According to r2SCAN+U+rVV10, the (011) surface of Cu14MgO16 (P-1) has a surface energy per unit area of 1.26 J/m².

According to DFT (r2SCAN), the (111) face of LiPt2Al (P4/mmm, tetragonal) has a surface energy per unit area of 1.49 J/m².

According to r2SCAN+rVV10, the (103) surface of CrB2O6 (I-42m) (no spin) (remark: may be polar) has a surface energy per unit area of 0.42 J/m².

According to r2SCAN+rVV10, the (21-1) face of Mg3Se2S (C2, monoclinic) has a surface energy per unit area of 0.67 J/m².

According to DFT (r2SCAN), the (11-20) surface of AlSiCN (P3m1) has a surface energy per unit area of 2.66 J/m².

According to DFT (r2SCAN), the (001) face of Li6O2Te (Pnma, orthorhombic) has a surface energy per unit area of 0.69 J/m².

At the r2SCAN+rVV10 level, the (101) surface of CuHgZnAlTe4 (I-4) shows a surface energy per unit area of 0.47 J/m².

At the DFT (r2SCAN) level, the (001) face of In2AlBAs4 (I-4, tetragonal) shows a surface energy per unit area of 0.79 J/m².